Calculations on C$_{18}$H$_{6}$S$_{3}$ in P2$_{1}$, No. 4 with r²SCAN + SOC yield a valence spin splitting of 0.00 meV and a conduction spin splitting of 0.00 meV. Calculations on Ag1 F5 Zn1 in P$\bar{1}$, No. 2 with r²SCAN + SOC yield a valence spin splitting of 0.00 meV, a valence spin splitting coefficient α of 0.00 eV Å, a conduction spin splitting of 0.00 meV and a conduction spin splitting coefficient α of 0.00 eV Å.